First-principles data

Compound, Space group, Functional, Mean atomic volume [Å³ per atom]
As2Bi4La3Te2Y5, #8, PBEsol, 29.9
MgMoZr2, #123, PBEsol, 19.9
Cd2In3P3Se3Zn, #8, WC, 26.1
Cs2PbS4Zn2, #12, HSE06, 28.2